anisotropic Eliashberg theory in r2SCAN gives Zr8C3N4 (R-3m) a r2SCAN superconducting critical temperature from the anisotropic Eliashberg equations of 0.0 K.
anisotropic Eliashberg theory in r2SCAN predicts that ScZr2Bi (Cmcm) has a r2SCAN superconducting critical temperature from the anisotropic Eliashberg equations of 1.3 K.
anisotropic Eliashberg theory in r2SCAN gives ZrNbRh6 (Fm-3m) a r2SCAN superconducting critical temperature from the anisotropic Eliashberg equations of 0.0 K.
anisotropic Eliashberg theory in r2SCAN predicts that Hf3TaAl2C2 (P3m1) has a r2SCAN superconducting critical temperature from the anisotropic Eliashberg equations of 0.2 K.
anisotropic Eliashberg theory in r2SCAN predicts that Sr4CaAl9 (R-3m) has a r2SCAN superconducting critical temperature from the anisotropic Eliashberg equations of 0.2 K.
anisotropic Eliashberg theory in r2SCAN predicts that HfZr5N5 (C2/m) has a r2SCAN superconducting critical temperature from the anisotropic Eliashberg equations of 5.5 K.
anisotropic Eliashberg theory in r2SCAN gives SmPtGe (Pnma) a r2SCAN superconducting critical temperature from the anisotropic Eliashberg equations of 1.9 K.
anisotropic Eliashberg theory in r2SCAN gives Y2Pt3Ga5 (Cmc21) a r2SCAN superconducting critical temperature from the anisotropic Eliashberg equations of 1.4 K.
anisotropic Eliashberg theory in r2SCAN predicts that BaSmAl4 (F-43m) has a r2SCAN superconducting critical temperature from the anisotropic Eliashberg equations of 1.1 K.
anisotropic Eliashberg theory in r2SCAN predicts that Sc5Se6 (C2/m) has a r2SCAN superconducting critical temperature from the anisotropic Eliashberg equations of 0.3 K.
anisotropic Eliashberg theory in r2SCAN gives Hf2Zn (I4/mmm) a r2SCAN superconducting critical temperature from the anisotropic Eliashberg equations of 0.6 K.
anisotropic Eliashberg theory in r2SCAN predicts that Tb6In2C (Fm-3m) has a r2SCAN superconducting critical temperature from the anisotropic Eliashberg equations of 2.1 K.